formula, system, method, remark, "activation enthalpy at 298 K (one step, from separated reactants) [kJ/mol]", "Gibbs energy of activation at 298 K and 1 bar (one step, from separated reactants) [kJ/mol]", "Gibbs energy of activation at 500 K and 1 bar (one step, from separated reactants) [kJ/mol]", "Gibbs energy of activation at 700 K and 1 bar (one step, from separated reactants) [kJ/mol]", "activation entropy at 298 K and 1 bar (one step, from separated reactants) [J/(mol K)]"
gas-phase reaction Y(iPr-fmd)3 + H2O → Y(OH)(iPr-fmd)2 + HiPr-fmd, "iPr-fmd: N,N'-diisopropylformamidinato", ωB97M-V, not checked against measurements; the saddle lies below the separated products; the reactants first form a complex; the barrier from the reactants' complex may be much higher, -41.8, 3, 33, 61, -151